formula	case	functional	remark	log10(k_∞/cm³ molecule⁻¹ s⁻¹) at 100 °C	log10(k_∞/cm³ molecule⁻¹ s⁻¹) at 200 °C	log10(k_∞/cm³ molecule⁻¹ s⁻¹) at 300 °C	log10(k_∞/cm³ molecule⁻¹ s⁻¹) at 400 °C
exchange reaction TiF₄(g) + Al(C₂H₅)₃(g) → Ti(C₂H₅)F₃(g) + Al(C₂H₅)₂F(g)	-	transition-state theory with Eckart tunneling on r²SCAN-D4//ωB97X-D3(BJ)	not checked against measurements; overstated, as the saddle lies below the reactants	-9.6	-10.0	-10.7	-11.2
gas-phase abstraction Pt(CH3)2(cod) + CH3 → Pt(CH2)(CH3)(cod) + CH4	cod: 1,5-cyclooctadiene	transition-state theory with Eckart tunneling on ωB97M-V//ωB97X-D3(BJ)	not checked against measurements	-18.6	-17.6	-16.9	-16.3
gas-phase ligand exchange MoH2Cp2 + SiH2Cl2 → MoHCp2Cl + SiH3Cl	-	transition-state theory with Eckart tunneling on r²SCAN-D4//ωB97X-D3(BJ)	not checked against measurements	-32.4	-28.6	-26.1	-24.4
protonolysis reaction In(CH₃)₃(g) + HCl(g) → In(CH₃)₂Cl(g) + CH₄(g)	-	transition-state theory with Eckart tunneling on ωB97M-V//ωB97X-D3(BJ)	this method missed its lab check on rates	-15.4	-15.0	-14.7	-14.4
protonolysis reaction SiCl(CH₃)₃(g) + CH₃OH(g) → Si(CH₃)₃(OCH₃)(g) + HCl(g)	-	transition-state theory with Eckart tunneling on PBE0-D3(BJ)//ωB97X-D3(BJ)	the same calculation in ωB97M-V missed its lab check on rates	-28.1	-25.2	-23.3	-22.0
gas-phase reaction Hf(CH3O)3Cp + HOSiH2OSiH2OH → Hf(OSiH2OSiH2OH)(CH3O)2Cp + CH3OH	second reactant: a molecular model of a pair of neighbouring silanols; surface modeled: silica	transition-state theory with Eckart tunneling on PBE0-D3(BJ)//ωB97X-D3(BJ)	not checked against measurements; a proton relay through the neighboring OH wasn't searched, and can be far lower; overstated, as the saddle lies below the reactants	-10.7	-12.2	-13.2	-13.9
protonolysis reaction WOCl₄(g) + N₂H₄(g) → WO(NH₂NH)Cl₃(g) + HCl(g)	-	transition-state theory with Eckart tunneling on ωB97M-V//ωB97X-D3(BJ)	this method missed its lab check on rates; overstated, as the saddle lies below the reactants	-12.9	-13.3	-13.5	-13.6
gas-phase silyl group transfer between Ga(C₂H₅)₃ and SiH₄ producing Ga(C₂H₅)₂(SiH₃) and C₂H₆	-	transition-state theory with Eckart tunneling on ωB97M-V//ωB97X-D3(BJ)	not checked against measurements	-32.1	-28.2	-25.5	-23.6
gas-phase reaction Si(CH3)3(NHSi(CH3)3) + cyclo[NHSiH2NHSiH2] → Si(CH3)3(NHSiH2NHSiH2NHSi(CH3)3)	second reactant: a molecular model of a silazane ring of two Si; surface modeled: silicon nitride	transition-state theory with Eckart tunneling on r²SCAN-D4//ωB97X-D3(BJ)	not checked against measurements; a structure keeps a stray imaginary mode	-28.8	-26.5	-24.9	-23.7
protolytic ligand substitution of PtCl₂(CO)₂(g) with CH₃CH(CH₃)OH(g) that produces Pt(CH₃CH(CH₃)O)Cl(CO)₂(g) and releases HCl(g)	-	transition-state theory with Eckart tunneling on ωB97M-V//ωB97X-D3(BJ)	this method missed its lab check on rates	-26.9	-24.5	-23.0	-21.9
gas-phase reaction Si(CH3)3(NHSi(CH3)3) + C6H5OH → Si(CH3)3(OC6H5) + Si(CH3)3(NH2)	second reactant: a molecular model of a phenolic hydroxyl; surface modeled: an oxidised carbon mask, or a resist	transition-state theory with Eckart tunneling on PW6B95-D3(BJ)//ωB97X-D3(BJ)	not checked against measurements; part of the path wasn't followed, so the barrier may be higher	-27.8	-25.5	-23.9	-22.9
insertion reaction AlF₃ + SiH₂ → Al(SiH₂F)F₂ in the gas phase	-	transition-state theory with Eckart tunneling on CCSD(T)//ωB97X-D3(BJ)	the same calculation in ωB97M-V missed its lab check on rates; in ωB97M-V at 300 °C it's limited by collisions, so only an upper bound; overstated, as the saddle lies below the reactants; may be far slower at low pressure	-9.3	-9.3	-9.2	-9.2